Formula  Space group  Case  Method  Theoretical band gap E_g [eV]
C8H18N2O4  C2/m  at 1 GPa  HSE06+D3(BJ)  6.9